Calculated properties

## HfIrSb (space group P-42m)
HSE12s+SOC results
theoretical band gap: 0.00 eV

## IrPt, (001)-cut slab, ~8 Å thick
hybrid DFT (HSE06) results
theoretical band gap: 0.00 eV

## distrontium diphosphate (Sr2P2O7) (space group C2/m), (110)-oriented surface, 11.4-Å-thick slab
HSE12s results
theoretical band gap: 5.93 eV

## MoAlGe (space group Fmm2)
hybrid DFT (HSE06) results
theoretical band gap: 0.00 eV

## ScAlGe(100) slab (space group P4/nmm), 11.6-Å-thick slab
hybrid DFT (HSE06) results
theoretical band gap: 0.00 eV

## Pd2AgSn4 (space group R-3m)
r2SCAN+D3(BJ) results
theoretical band gap: 0.00 eV

## Rb2NaP(10-10) slab (space group P63/mmc), 9.1-Å-thick slab
r2SCAN+SOC results
remark: doubtful: the gap is so narrow that the bands may be crossed or inverted
theoretical band gap: 0.11 eV

## ZrMoO4(110) slab (space group I41/amd), 3.5-Å-thick slab
TM results
theoretical band gap: 0.40 eV

## Ti3Nb2(001) slab (space group I4/mmm), 14.5-Å-thick slab
hybrid DFT (HSE06) results
theoretical band gap: 0.00 eV

## ZnBi2O6(10-11) slab (space group P-31m), 9.7-Å-thick slab
hybrid DFT (HSE06) results
theoretical band gap: 1.53 eV
experiment: ZnBi2O6 (P42/mnm): band gap 1.8 eV (approximate, n-type conducting)

## Ti5Nb (space group P2/m)
DFT-PBEsol results
remark: doubtful: it relaxed to a cell whose proportions differ from the given one's by over 8%
theoretical band gap: 0.00 eV

## Li3SbNi2O6 (space group C2/m), (010) surface, 13.4 Å film
r2SCAN+rVV10 results
theoretical band gap: 1.57 eV

## LaRuIn (space group P-62m), (10-10) surface, 19.3 Å film
hybrid DFT (HSE06) results
theoretical band gap: 0.00 eV

## Heusler YCu2In(110) slab (space group Fm-3m), 4.6-Å-thick slab
DFT (r2SCAN) results
theoretical band gap: 0.00 eV

## Ba3Ag5, (110)-cut slab, ~9 Å thick
DFT-PBEsol results
theoretical band gap: 0.00 eV

## Ba3Mg3Au6Zn2Cd (space group C2)
DFT-PBEsol results
theoretical band gap: 0.00 eV